Calculated properties

r2SCAN+rVV10 gives tetradymite-type Bi₂Te₂Se a formation energy of -0.34 eV/atom. Measurements on Bi2Te2Se (R-3m) find a formation enthalpy of -0.232 eV/atom. r²SCAN gives the (100) surface of AlTi2O5 (Cmcm) a surface energy of 1.08 J/m2. r²SCAN gives orthorhombic OsTi₃B₄ (#38) a volume of 10.1 Å³/atom. GGA-PBEsol predicts that cubic mercury telluride (#216) (temperature: 300) (remark: without scattering by electrons) has a lattice thermal conductivity in its best direction at 300 K by the Boltzmann equation in PBEsol of 1.91 W/(m K), a mean lattice thermal conductivity with one isotope of each element at 300 K by the Boltzmann equation in PBEsol of 1.92 W/(m K), a lattice thermal conductivity along a at 300 K by the Boltzmann equation in PBEsol of 1.91 W/(m K), a lattice thermal conductivity along b at 300 K by the Boltzmann equation in PBEsol of 1.91 W/(m K) and a lattice thermal conductivity along c at 300 K by the Boltzmann equation in PBEsol of 1.91 W/(m K). When it is measured, the thermal conductivity is 2 W/(m K) (sphalerite, 300 K) and the thermal conductivity is 0.02 W/(cm K), or 2 W/(m K). r2SCAN+rVV10 gives tetragonal BeGeAs₂ (#122) a density of 4.90 g/cm³, an energy above competing phases of -65 meV/atom and a cohesive energy of 3.76 eV/atom. r²SCAN gives cubic Ir₂HfMg(331) surface (#225) a work function of 4.15 eV. r²SCAN predicts that orthorhombic ordered Hg₀.₅Cd₀.₅Se₀.₅S₀.₅ (#24) (temperature: 300) has a lattice thermal conductivity in its best direction at 300 K by the Boltzmann equation in r2SCAN of 0.91 W/(m K), a mean lattice thermal conductivity with one isotope of each element at 300 K by the Boltzmann equation in r2SCAN of 0.79 W/(m K), a share of the heat-carrying phonons' scattering that is by four-phonon collisions at 300 K by the Boltzmann equation in r2SCAN of 40.8 %, a free path beyond which half of the heat is carried at 300 K by the Boltzmann equation in r2SCAN of 6.4 nm, a lattice thermal conductivity along a at 300 K by the Boltzmann equation in r2SCAN of 0.90 W/(m K) and a lattice thermal conductivity along b at 300 K by the Boltzmann equation in r2SCAN of 0.91 W/(m K). r2SCAN+DMFT at 600 K with a fixed double counting, paramagnetic, with an assumed rate for phonons predicts that hexagonal Sn₆Mn₆Sc (#191) has a resistivity at 600 K by DMFT of 227 μΩ cm and a Seebeck coefficient at 600 K by DMFT of -3.5 μV/K.